First-principles data

| compound | system | functional | remark | Fermi level above the 4H-SiC VBM at which charge states +1 and -1 have equal formation energy [eV] | +1/-1 charge-transition level with respect to the 4H-SiC CBM, positive below it [eV] | (+1/-1) charge transition level above the a-SiO₂ VBM [eV] | (+1/-1) charge transition level below the CBM of amorphous SiO₂ [eV] |
|---|---|---|---|---|---|---|---|
| interstitial H near the interface of SiO2 on 4H-SiC(1-100) | 5.6 Å into the 4H-SiC from interface 2, bonded to 1 C at charge +1, bonded to 4 Si at charge -1 | hybrid DFT (HSE06) | one site in one model; this method missed its lab check | 1.77 | 1.37 | 4.26 | 3.22 |